[scalar-relativistic PBE0] free pair of neutral chlorine and zirconium atoms, lowest electronic state found, relative to the separate atoms (remark: not checked against measurements): two-body interaction energy at 2 Å separation = -3.745 eV